Computed values

1. PbSnS3 (C2/m, No. 12): vdW-DF-cx min. optical phonon freq. at Γ (imag. as negative) -58.11 cm-1